Simulation summary

formula, case, functional, alloy formation energy referenced to the corresponding WTe₂ and WS₂ sheets [meV/atom]
S1 Te3 W2, nanosheet, PBEsol, 3.22